## one Mn atom on free-standing monolayer h-BN with a single B vacancy, at 4% biaxial tension, where the adatom comes to rest
r²SCAN+rVV10 results
remark: this method missed its lab check
distance from the sheet's mid-plane: 0.66 Å

## Cd adatom on a free-standing 1T-HfS2 monolayer with a nearest-neighbour S divacancy across the layer, one vacancy in the top and one in the bottom face, at the saddle point for penetration through the sheet
r²SCAN+rVV10 results
distance from the sheet's mid-plane: 0.06 Å
Bader charge of Cd: -0.15 e
Hirshfeld moment of Cd: 0.00 μB
net spin moment: 0.0 μB
shortest Cd-S distance: 2.63 Å
shortest Cd-Hf distance: 2.63 Å

## one Zn atom on free-standing monolayer 1H-MoTe2 with one Mo vacancy, at its deepest site
r²SCAN+rVV10 results
distance from the sheet's mid-plane: 0.00 Å
Bader charge of Zn: 0.57 e
Hirshfeld moment of Zn: 0.06 μB
net spin moment: 4 μB
shortest Zn-Te distance: 2.74 Å

## one C guest atom on free-standing monolayer 1H-MoS2 with a top-and-bottom pair of V_S (closest possible), at the transition state for permeation
r²SCAN+rVV10 results
distance from the sheet's mid-plane: 0.00 Å
Bader charge of C: -1.24 e
magnetic moment in the PAW sphere of C: 0.00 μB
shortest distance from the guest C to the sheet's Mo: 1.93 Å
largest displacement of an atom of the sheet: 0.29 Å
deformation energy of the sheet: 1.26 eV

## one H atom on free-standing graphene with a divacancy rebuilt as three pentagons and three heptagons, at the transition state for permeation
r²SCAN+rVV10 results
remark: bonds of the sheet break open
distance from the sheet's mid-plane: 0.00 Å
Bader charge of H: -0.07 e
magnetic moment in the PAW sphere of H: 0.00 μB
shortest distance from the guest H to the sheet's C: 1.16 Å
largest displacement of an atom of the sheet: 0.41 Å
deformation energy of the sheet: 2.20 eV

## single Ga atom adsorbed on a free-standing 1H-MoS2 monolayer containing one substitutional Re at one Mo site, at the saddle point for penetration through the sheet
r²SCAN+rVV10 results
distance from the sheet's mid-plane: 0.79 Å
Bader charge of Ga: 0.86 e
Hirshfeld moment of Ga: 0.00 μB
net spin moment: 0.0 μB
shortest Ga-S distance: 2.12 Å
shortest Ga-Re distance: 2.32 Å

## lone Ti atom on a substrate-free pristine 1H-MoSe2 single layer, at the saddle point for penetration through the sheet
r²SCAN+rVV10 results
remark: the saddle is unconfirmed; the highest hop lies on one face, not in the crossing
distance from the sheet's mid-plane: 2.33 Å
Hirshfeld moment of Ti: 1.01 μB
net spin moment: 2 μB

## Zr adatom on a free-standing 1T-TiS2 monolayer with a nearest-neighbour S divacancy across the layer, one vacancy in the top and one in the bottom face, where the adatom comes to rest
r²SCAN+rVV10 results
remark: this method missed its lab check
distance from the sheet's mid-plane: 2.14 Å

## one In atom on free-standing monolayer h-BN with a single B vacancy, at 6% biaxial tension, where it lands
r²SCAN+rVV10 results
remark: this method missed its lab check
distance from the sheet's mid-plane: 0.27 Å

## one F atom on free-standing graphene with a six-atom hole (one ring), where it lands
r²SCAN+rVV10 results
distance from the sheet's mid-plane: 0.01 Å
Bader charge of F: -0.66 e
magnetic moment in the PAW sphere of F: 0.04 μB
shortest distance from the guest F to the sheet's C: 1.35 Å
largest displacement of an atom of the sheet: 0.02 Å
net spin moment: 1 μB

## one B guest atom on free-standing monolayer 1H-MoS2 with a top-and-bottom pair of V_S (closest possible), at the transition state for permeation
r²SCAN+rVV10 results
remark: bonds of the sheet break open
distance from the sheet's mid-plane: 0.00 Å
Bader charge of B: -0.57 e
magnetic moment in the PAW sphere of B: 0.03 μB
shortest distance from the guest B to the sheet's Mo: 1.97 Å
largest displacement of an atom of the sheet: 0.38 Å
deformation energy of the sheet: 1.64 eV

## single Y atom on freestanding 1H-phase MoSe2 monolayer with both Se atoms removed from each of two neighbouring columns, at the saddle point for penetration through the sheet
r²SCAN+rVV10 results
remark: the highest hop lies on one face, not in the crossing
distance from the sheet's mid-plane: 2.44 Å
Bader charge of Y: 1.58 e
Hirshfeld moment of Y: 0.10 μB
net spin moment: 1 μB
shortest Y-Se distance: 2.67 Å
shortest Y-Mo distance: 2.77 Å